Simulation summary

HISS gives VW2 (I4/mmm) an atomic volume of 14.7 Å³ per atom. PBEsol gives Cs2HfBr5I (I4mm) (+2% axial strain along [110] at fixed cross-section) (remark: without LO-TO splitting) a highest phonon wavenumber at q = 0 (without LO–TO splitting) of 194 cm⁻¹. HSE06 predicts that Nb2Pt (I4/mcm) has a density of electronic states g(E) within roughly 0.2 eV on either side of the Fermi level of 0.658 states/eV per atom. optB86b-vdW gives In2GaTe3 (P-3m1) ((0001) biaxial strain, ε = -2%) a theoretical electronic band gap of 0.00 eV. PET-OMat-S (machine-learned potential) predicts that ordered K2RbAu2Br0.5Cl0.5 (I-4m2) has an atomic volume of 33.4 Å³ per atom. r2SCAN predicts that Ag3AlGa2O6 (C2/m) (-1% uniaxial strain along [001]) has a lowest zone-center optical phonon frequency (negative if imaginary) of 83.33 cm⁻¹, a mean high-frequency relative permittivity of 5.462 and a zero-frequency electronic refractive index (directional average) of 2.337. PBEsol predicts that MgPb2Zn2Se5 (I-4m2) has an effective mass of electrons of 1.37 m0. PET-OMat-S (machine-learned potential) predicts that BaTiV2O8 (P-3m1) has a K_0 of 66 GPa. HSE06 gives W2IrPt (P4/mmm) a ΔE_f of -0.29 eV/atom. r2SCAN predicts that SrCa2SSe2 (Immm) ((001) biaxial strain, ε = -2.4%) has a static dielectric constant κ of 10.7. r2SCAN predicts that ordered AuIn0.5Ga0.5SeTe (C2) has a harmonic mean of the directional hole effective masses of 0.233 m0. r2SCAN gives RaCaSe2 (R-3m) (remark: without LO-TO splitting) a highest phonon wavenumber at q = 0 (without LO–TO splitting) of 199 cm⁻¹.